Calculated properties

With DFT-r2SCAN, we obtain for the point defect Vac_Si⁰ (site 3 of 8) in HfSi8Ti7 (space group Pm) (32-atom supercell) a density of states within about 0.4 eV of the Fermi level of 0.488 states/eV per atom.